Compound	Symmetry	Case	Method	Calculated band gap [eV]
ZrHfO4	P21/c	-1.5% uniaxial strain along [001]	optB88-vdW	3.65